DFT results

Within r²SCAN+rVV10, C22H12S in P21 is found to have a hole mass (along b) of 9.2 m_e.
ZnCoCm2O6 in R-3 was studied in r²SCAN+U, where its hole mass (in the ab plane) equals 6.7 m_e and its hole mass (along c) equals 16 m_e.
Within r²SCAN+rVV10, Cs2CdNp2S6 in C2/m, no. 12 is found to have a hole mass (along b) of 7.4 m_e, a hole mass (at 10° from the normal to the bc plane) of 16 m_e and a hole mass (at 10° from c) of 31 m_e.
Within r²SCAN+U, CsLiUBr6 in P-31c, no. 163 is found to have a hole mass (in the ab plane) of 12 m_e.
yavapaiite-type BaHf(PO4)2 was studied in r²SCAN, where its hole mass (along b) equals 1.9 m_e and its hole mass (at 28° from c) equals 2.8 m_e.
Within r²SCAN+U, Rb2BaFeO4 in I-4, no. 82 is found to have a hole mass (in the ab plane) of 13 m_e and a hole mass (along c) of 13 m_e.
Within r²SCAN+U, AgCuCrF6 in C2/c, no. 15 is found to have a hole mass (at 14° from [10−1]) of 5.6 m_e and a hole mass (at 21° from [101]) of 9.2 m_e.
Within r²SCAN+rVV10, Cs6ICl5 in C2/m, no. 12 is found to have a hole mass (along [10−1]) of 2.7 m_e.
Al3BC in P6_3/mmc, no. 194 was studied in r²SCAN, where its hole mass (in the ab plane) equals 0.40 m_e and its hole mass (along c) equals 3.8 m_e.
LaCu(SO4)2 in P-3m1, no. 164 was studied in r²SCAN, where its hole mass (in the ab plane) equals 33 m_e.
Within r²SCAN+rVV10, C14H12CaN2O10 in P-1, no. 2 is found to have a hole mass (at 22° from [1−11]) of 12 m_e, a hole mass (at 19° from the normal to the bc plane) of 18 m_e and a hole mass (at 17° from [011]) of 41 m_e.
Within r²SCAN, Na3TbHo2S6 in C2/m, no. 12 is found to have a hole mass (along a) of 0.79 m_e, a hole mass (along b) of 0.79 m_e and a hole mass (normal to the ab plane) of 2.7 m_e.
Ba2ThUS6 in P21/c was studied in r²SCAN+rVV10, where its hole mass (along c) equals 14 m_e, its hole mass (along b) equals 23 m_e and its hole mass (normal to the bc plane) equals 33 m_e.
Within r²SCAN, Rb2KPuO5 in Immm, no. 71 is found to have a hole mass (along b) of 3.7 m_e, a hole mass (along c) of 4.7 m_e and a hole mass (along a) of 6.6 m_e.
FeAu2InO6 in C2/c, no. 15 was studied in r²SCAN+U, where its hole mass (along b) equals 1.1 m_e, its hole mass (at 14° from c) equals 2.5 m_e and its hole mass (at 14° from the normal to the bc plane) equals 6.3 m_e.
Within r²SCAN, Sr3HgPtO6 in R-3c, no. 167 is found to have a hole mass (in the ab plane) of 3.5 m_e and a hole mass (along c) of 0.97 m_e.
Within r²SCAN+rVV10, C4H12AuN in P4/nmm is found to have a hole mass (in the ab plane) of 2.3 m_e and a hole mass (along c) of 1.8 m_e.
CoCrS3 in P2_1/m, no. 11 was studied in r²SCAN, where its hole mass (at 8° from c) equals 0.90 m_e, its hole mass (along b) equals 1.4 m_e and its hole mass (at 8° from the normal to the bc plane) equals 2.1 m_e.
Within r²SCAN, La3DyO6 in R-3, no. 148 is found to have a hole mass (in the ab plane) of 6.3 m_e and a hole mass (along c) of 14 m_e.
Within r²SCAN+U, AcNiRuO6 in P312, no. 149 is found to have a hole mass (in the ab plane) of 16 m_e and a hole mass (along c) of 18 m_e.
Within r²SCAN+rVV10, Na2TlPbCl6 in R3, no. 146 is found to have a hole mass (in the ab plane) of 4.0 m_e and a hole mass (along c) of 14 m_e.
Rb2GeOSe2 in C2/m, no. 12 was studied in r²SCAN+rVV10, where its hole mass (along b) equals 1.4 m_e, its hole mass (at 3° from c) equals 3.9 m_e and its hole mass (at 3° from the normal to the bc plane) equals 5.5 m_e.
ordered K0.5Li0.5PuO2 in Cmcm, no. 63 was studied in r²SCAN, where its hole mass (along a) equals 5.7 m_e.
Within r²SCAN, Ca3C3Se in P1 is found to have a hole mass (at 10° from a) of 0.47 m_e, a hole mass (at 9° from c) of 1.1 m_e and a hole mass (at 7° from the normal to the ac plane) of 2.0 m_e.